DFT results

In experiments on TaB2 (hexagonal, P6/mmm), the formation enthalpy is -52 kcal/mol. We ran DFT (PBEsol) on TaB₂ [No. 194] and found that its formation enthalpy is -0.71 eV per atom.
When Pb₅CdS₆ [No. 12] is calculated with SevenNet-0 (machine-learned potential), the formation enthalpy is -0.53 eV per atom.
We ran PET-OMat-S (machine-learned potential) on Co7GeSi [P3m1] and found that its formation enthalpy is -0.14 eV per atom.
When BaFCl [No. 129] is calculated with DFT (PBE), the formation enthalpy is -3.28 eV per atom.
When Ta₃Se₂ [No. 39] is calculated with DFT (PBE), the formation enthalpy is -0.54 eV per atom.
We ran PBE+U on BaCo₃Ru₄O₁₂ [No. 204] and found that its formation enthalpy is -1.55 eV per atom.
We ran DFT (PBEsol) on Ta6GeSi [Pm-3] and found that its formation enthalpy is -0.25 eV per atom.
When HfVSn₂S₈ [No. 12] is calculated with DFT-LDA (remark: doubtful: it includes the strain energy of another functional's geometry), the formation enthalpy is -0.84 eV per atom.
We ran DFT (PBEsol) on Pt₃Cd₃Ga₂ [No. 25] and found that its formation enthalpy is -0.20 eV per atom.
When SrEuMg₄Sb₄ [No. 10] is calculated with PET-OMat-S (machine-learned potential), the formation enthalpy is -0.74 eV per atom.
We ran PET-OMAD-S (machine-learned potential) on BaScAg₂Sb₄ [No. 99] and found that its formation enthalpy is -0.52 eV per atom.
We ran DFT (PBE) on TiNiGe half-Heusler and found that its formation enthalpy is -0.68 eV per atom.